First-principles data

When Sc3In2N5 in R-3m (-1.2% uniaxial strain along [0001]) is calculated with PET-OMat-S+D3(BJ) (machine-learned potential), the elastic strain energy is 1.570 meV/atom and the uniaxial normal stress (compression negative) is -3.594 GPa. When Al5GaAs4Sb2 in No. 1 (-1% isotropic strain within the (100) plane) is calculated with CHGNet 0.3.0 (machine-learned potential), the elastic strain energy is 0.720 meV/atom and the average in-plane normal stress (+ tensile, − compressive) is -0.413 GPa. We ran PBE+D3(BJ) on InSbSeTe2 in No. 160 (-3% isotropic strain within the (0001) plane) and found that its elastic strain energy is 12.89 meV/atom and its average in-plane normal stress (+ tensile, − compressive) is -2.469 GPa. We ran LDA on chalcopyrite CGSe (-0.75% isotropic strain within the (001) plane) and found that its elastic strain energy is 0.708 meV/atom and its average in-plane normal stress (+ tensile, − compressive) is -0.697 GPa. We ran PET-OMat-S (machine-learned potential) on Hg2Zn3SeTe4 in Imm2 (+3% biaxial strain in the (001) plane) and found that its elastic strain energy is 8.076 meV/atom and its average in-plane normal stress (+ tensile, − compressive) is 1.352 GPa. When CdZnO2 in No. 156 (+1.5% isotropic strain within the (0001) plane) is calculated with PET-OMat-S (machine-learned potential), the elastic strain energy is 2.898 meV/atom and the average in-plane normal stress (+ tensile, − compressive) is 2.065 GPa. When an atomically thin sheet of vanadium(III) oxide bromide (+2% equibiaxial in-plane strain) is calculated with PET-OMat-S (machine-learned potential), the elastic strain energy is 6.942 meV/atom and the mean in-plane stress (σxx + σyy)/2 (negative in compression) is 2.487 N/m. When scandium sesquiselenide in No. 62 (+1% isotropic strain within the (100) plane) is calculated with PET-OMat-S (machine-learned potential), the elastic strain energy is 1.558 meV/atom and the average in-plane normal stress (+ tensile, − compressive) is 1.143 GPa. When Cs2FeGaS4 in No. 5 (-1.5% isotropic strain within the (001) plane) is calculated with SevenNet-l3i5 (machine-learned potential), the elastic strain energy is 1.136 meV/atom and the average in-plane normal stress (+ tensile, − compressive) is -0.392 GPa. We ran LDA on In2AlAs2Sb in No. 44 (uniaxially strained by +2% along [001]) and found that its elastic strain energy is 1.700 meV/atom and its uniaxial normal stress (compression negative) is 1.027 GPa. We ran PBEsol on Bi2RuFeO6 in No. 146 (uniaxially strained by +1.6% along [0001]) (remark: doubtful) and found that its elastic strain energy is 0.390 meV/atom and its uniaxial normal stress (compression negative) is 0.922 GPa. When Fe3Co2Mn in No. 164 (+0.5% isotropic strain within the (0001) plane) is calculated with PET-OMat-S (machine-learned potential), the elastic strain energy is 0.676 meV/atom and the average in-plane normal stress (+ tensile, − compressive) is 1.979 GPa. We ran MACE-MPA-0 (machine-learned potential) on σ-Ta2Al in No. 136 (under uniaxial strain of +1% in the [110] direction, other dimensions fixed) and found that its elastic strain energy is 1.525 meV/atom and its uniaxial normal stress (compression negative) is 2.846 GPa. We ran MACE-MPA-0 (machine-learned potential) on GeSi4C4Sn in No. 44 (+2% isotropic strain within the (001) plane) and found that its elastic strain energy is 6.734 meV/atom and its average in-plane normal stress (+ tensile, − compressive) is 3.998 GPa. We ran PBEsol on ilmenite CoMnO3 (-1.6% isotropic strain within the (0001) plane) (remark: not the ground state; doubtful) and found that its elastic strain energy is 5.072 meV/atom. When Ir2ZnB2 in No. 139 (-1.2% isotropic strain within the (001) plane) is calculated with PET-OMAD-S+D3(BJ) (machine-learned potential), the elastic strain energy is 2.969 meV/atom and the average in-plane normal stress (+ tensile, − compressive) is -3.718 GPa. We ran MACE-MPA-0 (machine-learned potential) on beta-tridymite SiO2 in P63/mmc (-3% uniaxial strain along [1-100], other dimensions held) and found that its elastic strain energy is 11.06 meV/atom and its uniaxial normal stress (compression negative) is -6.892 GPa. When Na2CaNI in P4/mmm (+3% uniaxial strain along [100], other dimensions held) is calculated with PET-OMat-S (machine-learned potential), the elastic strain energy is 3.048 meV/atom and the uniaxial normal stress (compression negative) is 1.332 GPa. We ran PET-OMAD-S (machine-learned potential) on Li2ClF in No. 123 (uniaxially strained by -1.5% along [100]) and found that its elastic strain energy is 0.690 meV/atom and its uniaxial normal stress (compression negative) is -1.178 GPa. We ran PET-OMAD-S (machine-learned potential) on Rb2InCuCl6 in No. 225 (+2.4% (001) biaxial strain, out-of-plane dimension fixed) and found that its elastic strain energy is 5.907 meV/atom and its average in-plane normal stress (+ tensile, − compressive) is 1.280 GPa. We ran PET-OMat-S (machine-learned potential) on Fe5Co6Pt in No. 47 (+5.4% [100]/[001] shear strain) and found that its elastic strain energy is 13.46 meV/atom and its σ_shear is 6.804 GPa. When MgZnSiO4 in No. 24 (+4.5% [010]/[100] shear strain) is calculated with rigid-ion Morse (force field), the elastic strain energy is 4.911 meV/atom and the σ_shear is 3.046 GPa. When gamma-TiCu in P4/nmm (+2.25% biaxial strain in the (001) plane, other dimensions held) is calculated with EAM (force field), the elastic strain energy is 9.492 meV/atom and the average in-plane normal stress (+ tensile, − compressive) is 4.232 GPa. We ran PET-MAD-S 1.6 (machine-learned potential) on NbW2Mo in No. 35 (-1% isotropic strain within the (010) plane) and found that its elastic strain energy is 3.548 meV/atom and its average in-plane normal stress (+ tensile, − compressive) is -3.497 GPa. When VMo2CrN4 in P-6m2 (+3.6% shear strain between [11-20] and [0001]) is calculated with PET-OMAD-S (machine-learned potential), the elastic strain energy is 8.990 meV/atom and the σ_shear is 8.874 GPa. When Mo3InTe3 in No. 176 (under uniaxial strain of +2% in the [11-20] direction, other dimensions fixed) is calculated with PET-OMAD-S (machine-learned potential), the elastic strain energy is 1.374 meV/atom and the uniaxial normal stress (compression negative) is 0.828 GPa. We ran PET-OMat-S (machine-learned potential) on BaSrZr2O6 in No. 25 (under uniaxial strain of -3% in the [100] direction, other dimensions fixed) and found that its elastic strain energy is 13.11 meV/atom and its uniaxial normal stress (compression negative) is -9.550 GPa. We ran PBEsol on betaII-trilithium vanadate (+1.5% (001) biaxial strain, out-of-plane dimension fixed) and found that its elastic strain energy is 1.861 meV/atom and its average in-plane normal stress (+ tensile, − compressive) is 2.364 GPa. When Mg2Zn3S4Se in R3m (+4.5% biaxial strain in the (0001) plane) is calculated with PET-MAD-S 1.6 (machine-learned potential), the elastic strain energy is 30.79 meV/atom and the average in-plane normal stress (+ tensile, − compressive) is 4.820 GPa. We ran PET-OMat-S (machine-learned potential) on Ti2Nb2VN5 in No. 107 (+2% isotropic strain within the (100) plane) and found that its elastic strain energy is 11.26 meV/atom and its average in-plane normal stress (+ tensile, − compressive) is 8.590 GPa. When In2PAs in No. 160 (-3% isotropic strain within the (0001) plane) is calculated with GFN1-xTB (tight binding), the elastic strain energy is 15.49 meV/atom and the average in-plane normal stress (+ tensile, − compressive) is -3.083 GPa. We ran LDA on BaPbTiSnO6 in No. 216 (uniaxially strained by -1.2% along [001]) and found that its elastic strain energy is 1.663 meV/atom and its uniaxial normal stress (compression negative) is -3.306 GPa.